Relaxed structures from a DFT study of Ga on Al's site near the interface of amorphous Al2O3 on amorphous InGaZn4O7

They can include metastable forms and reference structures, such as a clean host or a free molecule. Learned potentials proposed many of the starting structures, and made any amorphous part.

A periodic cell (Al103Ga23In22O310Zn88), relaxed in HSE06:
546
Lattice="11 11 0 -11 11 0 0 0 25.5228" pbc="T T T"
Zn 3.569 4.391 0.039
Al -7.381 12.345 0.038
Al 3.616 12.346 0.017
Zn 3.568 15.392 0.036
Zn 0.556 1.339 0.186
O -2.442 7.758 0.164
Zn 0.562 12.355 0.182
O -5.482 14.89 0.166
O 5.516 14.883 0.161
O -2.438 18.763 0.165
Al -0.308 4.586 0.33
Al -0.312 15.594 0.328
Zn 2.24 6.975 0.352
Zn -0.486 7.896 0.44
Zn -5.911 8.632 0.364
Zn 5.086 8.635 0.357
Zn 2.24 17.975 0.358
Zn -0.482 18.912 0.422
Ga -4.359 11.496 0.501
Ga 6.64 11.497 0.494
O -3.998 9.728 0.566
O 7.002 9.729 0.562
In -3.425 5.825 0.658
In -3.427 16.828 0.661
O -7.799 8.84 0.768
O 3.195 8.844 0.757
O 2.998 5.617 1.419
O -4.989 7.201 1.415
O 6.009 7.205 1.411
Zn -2.381 13.295 1.413
Zn 8.618 13.292 1.411
O 2.998 16.614 1.421
O -7.038 12.86 1.694
O 3.954 12.854 1.679
O -0.566 1.555 1.826
O -0.562 12.558 1.821
O -3.227 3.978 2.055
O -0.127 4.48 2.112
O 0.869 7.598 2.097
In -3.252 8.45 2.103
In 7.747 8.454 2.1
O -4.13 12.36 2.105
O 6.867 12.361 2.098
O -3.226 14.979 2.059
O -0.129 15.483 2.111
O 0.87 18.605 2.093
In -5.277 14.197 2.263
In 5.72 14.196 2.257
Zn 4.464 6.525 2.375
Zn 4.463 17.524 2.376
O -2.343 6.584 2.541
O -2.35 17.587 2.544
Zn 1.368 5.701 2.57
Zn -8.631 8.904 2.61
Zn 2.368 8.902 2.599
Zn 1.365 16.705 2.569
Zn -0.28 10.897 2.787
Zn 10.724 10.898 2.798
O -1.461 9.358 2.939
O -1.463 20.361 2.939
O -9.316 10.686 3.043
O 1.683 10.686 3.032
Ga 3.058 11.963 3.042
Ga -7.941 11.963 3.052
Zn 0.337 2.797 3.154
Zn 0.337 13.799 3.152
O 4.873 4.877 3.305
O 4.875 15.875 3.303
Zn -0.505 7.699 3.542
Zn -0.507 18.7 3.538
In -2.06 4.825 3.633
O -7.202 7.915 3.619
O 3.795 7.918 3.614
O -4.04 9.58 3.628
O 6.957 9.582 3.626
In -2.059 15.827 3.634
O 2.182 2.452 3.794
O -6.595 11.017 3.846
O 4.402 11.018 3.841
O 2.183 13.451 3.789
Zn -4.69 11.645 3.857
Zn 6.308 11.644 3.851
O 1.962 5.465 4.444
Zn -5.707 8.939 4.439
Zn 5.29 8.94 4.436
O -5.45 13.546 4.36
O 5.547 13.544 4.356
O 1.963 16.464 4.443
In 3.442 3.861 4.635
Ga -2.359 10.005 4.584
Ga 8.638 10.005 4.585
In 3.444 14.86 4.631
O -0.787 3.401 4.684
O -0.787 14.401 4.682
Zn -5.24 5.714 4.832
O -0.727 11.158 4.777
O 10.271 11.156 4.784
Zn -5.242 16.715 4.834
O 0.923 8.381 4.867
O 0.923 19.377 4.865
O -1.037 6.305 5.017
O -1.035 17.304 5.015
Zn 2.61 7.319 5.076
Zn 2.61 18.315 5.077
Zn -9.989 10.321 5.207
Zn 1.016 10.327 5.189
O -3.416 5.016 5.278
O -3.417 16.018 5.28
O -3.328 11.417 5.355
O 7.669 11.419 5.351
O -4.653 7.365 5.558
O 6.344 7.367 5.557
In 0.389 4.834 5.736
Zn -6.74 11.466 5.733
Zn 4.257 11.469 5.727
In 0.39 15.832 5.734
O -2.073 8.623 5.767
O -2.076 19.622 5.765
Ga -2.876 6.861 5.903
Zn -1.582 12.534 5.938
Zn 9.417 12.536 5.938
Ga -2.88 17.861 5.902
O -6.358 15.639 6.086
O 4.642 15.639 6.083
O -5.907 9.739 6.197
O 5.088 9.741 6.194
O -8.593 11.225 6.21
O 2.404 11.224 6.207
In -4.552 14.219 6.184
In 6.446 14.218 6.182
In -0.26 7.939 6.596
In -0.263 18.933 6.593
O 1.805 3.588 6.677
O 1.804 14.585 6.678
O 3.243 7.731 6.85
O 3.244 18.73 6.85
Zn -4.366 10.804 6.915
Zn 6.63 10.806 6.91
Zn 1.519 1.665 7.038
O -5.627 12.457 7.023
O 5.369 12.458 7.02
Zn 1.517 12.662 7.039
O -2.812 13.455 7.145
O 8.186 13.454 7.144
Zn -5.679 8.131 7.232
Zn 5.32 8.133 7.231
O 0.56 6.163 7.419
O 0.56 17.16 7.419
O 0.735 9.467 7.495
Zn -8.238 9.587 7.456
Zn 2.761 9.589 7.455
O 0.732 20.47 7.483
O -0.299 1.472 7.6
O -0.301 12.469 7.601
O -2.264 6.913 7.726
O -2.263 17.913 7.723
Zn 4.688 5.12 7.974
Zn 4.687 16.119 7.972
Zn 2.325 6.792 8.242
O -4.742 15.045 8.191
O 6.259 15.046 8.188
Zn 2.326 17.788 8.239
Ga 1.973 3.838 8.532
O -5.396 6.759 8.539
O 5.605 6.76 8.537
O -4.23 9.656 8.457
O 6.767 9.654 8.451
Ga 1.973 14.836 8.532
Zn -1.296 2.862 8.551
Zn -6.761 12.183 8.582
Zn 4.239 12.185 8.581
Zn -1.295 13.86 8.552
Zn 0.04 10.832 8.656
Zn 0.04 21.831 8.65
Zn -3.687 5.633 8.834
Zn -4.003 13.37 8.806
Zn 6.997 13.373 8.806
Zn -3.685 16.631 8.835
O -7.164 10.302 8.923
O 3.837 10.303 8.925
O -8.439 13.124 8.899
O 2.56 13.122 8.901
Zn -0.747 5.726 8.963
Zn -0.745 16.721 8.963
O 3.119 5.126 9.117
In -2.667 8.518 9.138
In 8.329 8.517 9.134
O 3.12 16.123 9.116
O -2.208 4.473 9.346
O -2.206 15.471 9.348
O 0.4 4.015 9.426
O 0.401 15.012 9.43
O -1.492 10.127 9.709
O 9.507 10.126 9.7
O 2.364 7.74 9.864
O -5.312 12.407 9.935
O 5.687 12.41 9.935
O 2.365 18.739 9.86
Zn -5.29 10.246 10.101
Zn 5.707 10.245 10.094
O -2.436 13.045 10.082
O 8.564 13.047 10.081
O -0.539 7.126 10.279
O -9.824 10.965 10.257
O 1.177 10.967 10.262
O -0.537 18.122 10.278
O -3.454 7.099 10.416
Zn -5.464 7.28 10.402
Zn 5.536 7.279 10.4
O -3.454 18.096 10.412
In -8.146 9.613 10.691
In 2.854 9.615 10.695
Ga -2.428 11.377 10.834
Ga 8.569 11.374 10.824
In -8.852 12.69 10.982
In 2.148 12.692 10.986
Ga -2.573 3.683 11.112
Ga 1.099 7.266 11.075
Ga -2.571 14.678 11.114
Ga 1.102 18.262 11.072
Zn 3.477 5.104 11.237
O -6.232 8.847 11.243
O 4.768 8.845 11.242
Zn 3.478 16.106 11.237
Zn 0.408 4.402 11.391
Zn -0.21 9.973 11.408
O -3.82 10.399 11.385
O 7.18 10.393 11.375
Ga -5.592 13.471 11.398
Ga 5.407 13.473 11.399
O -4.389 14.89 11.363
O 6.609 14.894 11.364
Zn 0.413 15.401 11.396
Zn -0.212 20.969 11.402
O -7.293 14.181 11.498
O 3.707 14.182 11.5
Zn -2.01 6.965 11.735
Zn -2.009 17.958 11.731
O -7.514 11.315 11.819
O 3.485 11.316 11.825
O -1.399 4.936 11.85
O -6.048 6.146 11.949
O 4.954 6.143 11.946
O -1.397 15.931 11.852
O 1.206 19.814 12.046
O 1.712 5.769 12.056
O 1.206 8.816 12.052
O 1.717 16.769 12.057
O 0.73 2.656 12.156
O -1.198 11.433 12.178
O 9.796 11.427 12.171
O 0.736 13.658 12.166
O -1.584 8.658 12.661
O -1.587 19.653 12.655
Zn -4.525 5.302 12.786
Zn -4.525 16.297 12.784
O -2.534 2.639 12.895
O -2.534 13.633 12.898
Zn -6.26 7.856 12.984
Zn 4.742 7.852 12.98
Zn -3.246 9.589 13.037
Zn 7.756 9.59 13.03
Ga -0.809 1.973 13.123
O -5.371 12.634 13.139
O 5.632 12.635 13.137
Ga -0.804 12.977 13.136
Al -6.884 11.535 13.42
Al 4.12 11.538 13.425
O -2.996 6.245 13.62
O -2.996 17.24 13.617
Zn 0.034 8.59 13.705
Zn 0.031 19.579 13.696
Zn -1.331 5.29 13.802
Zn -1.33 16.284 13.804
O 3.014 7.535 13.878
O 3.016 18.539 13.888
Al 2.014 6.072 14.034
Al 2.017 17.076 14.042
Zn 1.565 2.697 14.149
O -4.652 8.337 14.107
O 6.349 8.333 14.107
Ga -3.88 13.417 14.121
Ga 7.119 13.423 14.119
Zn -6.687 14.248 14.082
Zn 4.313 14.257 14.09
O 2.735 4.431 14.23
O 0.232 6.679 14.239
Zn 1.572 13.695 14.16
O 2.731 15.434 14.242
O 0.234 17.671 14.24
O -6.768 9.991 14.343
O 4.234 9.99 14.344
O -7.819 12.661 14.283
O 3.192 12.665 14.294
O -4.808 15.065 14.342
O 6.189 15.069 14.344
O 0.189 1.255 14.43
O -0.449 3.747 14.399
O 0.202 12.25 14.435
O -0.458 14.736 14.405
O -3.78 10.644 14.623
O 7.218 10.646 14.614
O 1.244 20.635 14.841
Al 2.867 8.919 14.946
O 1.253 9.637 14.86
Al -3.431 7.322 14.98
Al -8.139 8.927 14.95
Al -3.428 18.319 14.975
Al -5.205 9.768 15.26
Al 5.798 9.766 15.256
Al -10.63 11.004 15.561
Al 0.379 11.011 15.581
O -3.2 12.889 15.778
O 7.801 12.892 15.772
O -1.957 18.827 15.849
O -1.967 7.836 15.86
O 4.351 5.681 16.006
O 1.829 6 15.988
O -1.277 10.428 15.974
O 9.716 10.423 15.962
Al -2.867 11.182 15.996
Al 8.131 11.185 15.987
O 4.343 16.689 16.018
O 1.83 17.015 15.999
Al -0.23 3.783 16.115
Al 2.969 4.43 16.143
Al 0.202 6.709 16.061
Al -0.235 14.781 16.121
Al -5.099 15.777 16.054
Al 5.897 15.781 16.06
Al 0.196 17.714 16.063
O -4.199 6.382 16.227
O -6.409 14.237 16.156
O 4.595 14.248 16.166
Al 2.965 15.439 16.157
O -4.189 17.38 16.229
O 1.499 3.255 16.262
O 1.497 14.264 16.273
O -0.888 5.427 16.596
O -7.818 8.421 16.594
O 3.198 8.384 16.58
O -5.67 11.164 16.563
O 5.335 11.166 16.561
O -0.892 16.426 16.592
O -4.645 8.901 16.705
O 6.373 8.905 16.701
O -3.596 4.166 16.975
Al -1.261 8.968 16.977
O -3.602 15.166 16.977
Al -1.267 19.966 16.97
O 0.34 8.189 17.069
O -10.09 11.537 17.064
O 0.903 11.557 17.087
Al -6.159 12.782 17.115
Al 4.847 12.787 17.116
O 0.333 19.195 17.07
O -1.148 2.888 17.249
O -1.151 13.883 17.254
Al 3.519 6.481 17.4
Al 3.503 17.493 17.409
Al 1.621 1.997 17.529
Al -2.441 5.367 17.548
Al 7.966 13.545 17.524
Al -3.041 13.55 17.525
Al -2.45 16.376 17.541
Al 1.623 13.014 17.551
O -3.265 11.003 17.736
O 7.742 11.013 17.73
Al -4.584 7.454 17.79
Al 6.418 7.459 17.791
Al 1.943 8.629 17.818
Al 1.924 19.658 17.832
O 3.075 4.718 17.927
O -7.713 12.533 17.944
O 3.294 12.547 17.948
O 3.065 15.73 17.942
Al -4.923 10.242 17.981
Al 6.088 10.247 17.977
O -4.836 13.345 18.206
O 6.174 13.35 18.206
O -5.982 6.561 18.438
O 5.026 6.553 18.433
O -3.223 6.595 18.562
O 2.427 7.177 18.62
O -3.22 17.605 18.566
O 2.419 18.203 18.628
O -1.5 9.446 18.677
O -1.515 20.433 18.669
O -8.784 10.039 18.843
O 2.285 10.022 18.789
O 1.095 2.936 18.922
O 1.089 13.95 18.943
Al -0.8 3.076 19.103
O -1.831 4.578 19.105
O -5.015 8.819 19.081
O 5.976 8.821 19.073
O -2.232 12.915 19.088
O 8.793 12.901 19.086
Al -0.812 14.082 19.107
O -1.834 15.587 19.094
Al 8.944 11.142 19.236
Al -2.077 11.154 19.239
Al 3.354 11.341 19.242
O -5.913 11.131 19.328
O 5.111 11.145 19.319
Al -7.671 11.341 19.253
Al 2.509 4.17 19.474
Al 2.509 15.196 19.5
Al -5.261 14.099 19.722
Al 5.739 14.101 19.721
O -4.551 4.696 20.057
O 1.148 5.277 20.071
Al -5.814 5.935 20.077
Al 5.194 5.933 20.076
O 0.717 8.35 20.127
Al -1.011 8.495 20.064
O -7.059 14.107 20.103
O 3.948 14.116 20.112
O -4.548 15.692 20.055
O 1.134 16.31 20.069
Al -2.821 16.632 20.149
Al -0.995 19.51 20.064
Al -2.832 5.621 20.153
O 0.73 19.416 20.15
Al 2.05 6.934 20.331
O -0.377 11.32 20.266
O 10.674 11.252 20.262
Al 2.027 17.967 20.333
Al -9.82 10.148 20.422
Ga 1.148 10.15 20.399
O -1.7 7.003 20.469
O -1.668 18.003 20.465
O 3.576 5.577 20.638
Al -5.955 8.643 20.57
Al 5.044 8.641 20.566
O -3.248 10.813 20.562
O 7.763 10.808 20.555
O 3.568 16.582 20.637
O -8.555 11.425 20.789
O 2.485 11.448 20.787
O -0.461 3.024 20.941
Al -4.899 11.347 20.867
Al 6.115 11.346 20.86
O -0.492 14.06 20.949
O -7.684 8.336 20.977
O 3.32 8.318 20.972
O -5.101 13.07 21.148
O 5.909 13.069 21.146
O -5.146 7.156 21.19
O 5.86 7.157 21.186
Al 0.582 4.35 21.425
Al 0.561 15.384 21.421
O -1.468 9.198 21.642
O 5.298 9.989 21.65
O -1.477 20.19 21.645
Al -0.251 1.424 21.668
O -5.703 9.985 21.661
Al -0.273 12.467 21.683
Al -6.751 13.635 21.846
Al 4.269 13.629 21.846
O 2.199 3.751 22.048
O -2.626 5.541 22.027
O 2.177 14.783 22.036
O -2.629 16.553 22.02
O 1.841 6.627 22.135
O 1.835 17.646 22.137
Al -1.978 7.29 22.194
Al -2.585 10.497 22.225
Al 8.411 10.489 22.223
Al -1.97 18.3 22.187
O -10.054 10.082 22.358
O 0.936 10.102 22.425
Al 3.288 5.33 22.508
O -1.772 12.142 22.538
O 9.238 12.13 22.523
Al 3.28 16.338 22.503
Al -8.651 11.322 22.579
Al 2.347 11.332 22.583
Al -8.02 8.068 22.744
Al 2.986 8.06 22.74
O -7.042 12.15 22.77
O 3.96 12.155 22.782
O -6.285 15.08 22.82
O 4.712 15.08 22.819
O 1.067 1.618 22.933
O 1.068 12.644 22.916
O -0.209 4.808 22.958
O -3.369 7.933 23.006
O 7.635 7.935 23.005
O -4.165 11.326 22.991
O 6.839 11.323 22.983
O -0.218 15.83 22.963
Al -5.026 7.215 23.08
Al 5.98 7.214 23.077
O -6.788 6.825 23.159
O 4.218 6.82 23.16
Al -2.04 4.579 23.34
O -0.566 7.488 23.266
Al -2.049 15.594 23.34
O -0.563 18.498 23.269
Al -0.393 9.304 23.389
Al -5.933 10.566 23.382
Al 5.067 10.56 23.375
O -3.447 14.387 23.403
O 7.557 14.378 23.402
Al -0.383 20.311 23.365
O -7.744 9.849 23.48
O 3.265 9.84 23.468
Al 7.899 12.657 23.544
Al 0.821 6.354 23.646
Al -3.113 12.666 23.55
Al 0.82 17.364 23.65
Al 1.648 3.265 23.772
Al 1.643 14.282 23.761
O -2.042 9.947 23.891
O 8.964 9.949 23.888
Al -4.959 15.221 24.003
Al 6.042 15.217 24
O 2.28 5.088 24.085
O -5.246 8.866 24.084
O 5.757 8.866 24.078
O 2.278 16.098 24.084
O -4.465 5.878 24.213
O 1.938 7.867 24.203
O -4.459 16.88 24.211
O 1.939 18.872 24.213
Al -3.306 8.889 24.547
Al 7.7 8.89 24.545
O -7.986 13.734 24.766
O 3.004 13.742 24.759
Al -8.88 9.573 24.996
Al 2.111 9.569 24.98
O 0.392 3.164 25.093
O -1.921 4.743 25.119
O 0.291 9.518 25.098
O -5.954 11.41 25.079
O 5.047 11.407 25.072
O 0.387 14.175 25.085
O -1.925 15.75 25.121
O 0.299 20.541 25.075
O -2.993 12.476 25.271
O 8.013 12.47 25.266
O 0.348 6.153 25.415
O 0.346 17.161 25.418
O -8.825 11.319 25.501
O 2.167 11.322 25.461
